The S_O defect (site 2 of 3) in InKGe₂O₆ (C2/c) (1-in-24 replacement) was studied in DFT (r2SCAN), where its a equals 10.43 Å, its cell length b equals 9.544 Å, its c equals 5.756 Å, its average bond length at the dopant site (2 nearest neighbors) equals 2.185 Å and its volume change per atom equals 2.542 %.
Within HSEsol, a (100) film of hafnium zirconium cobalt arsenide (HfZrCoAs) (thickness: approx. 10 Å, indexing: ordered cell, substitution: Bi for outermost As) is found to have a WF of 4.12 eV.
The Sb_Ge defect in AgMg₂GeTe₄ (I-42m) (1-in-5 replacement) was studied in DFT-PBEsol, where its energy of substitution equals 0.22 eV.
intermetallic FeIrPt₆ (I4/mmm) was studied in PET-OMat-S (machine-learned potential), where its G_VRH equals 81.69 GPa, its modulus of elasticity (Hill average) equals 211.1 GPa, its stiffness matrix element C11 equals 255.2 GPa, its stiffness matrix element C12 equals 141.8 GPa, its stiffness matrix element C13 equals 120.5 GPa and its stiffness matrix element C33 equals 246.4 GPa.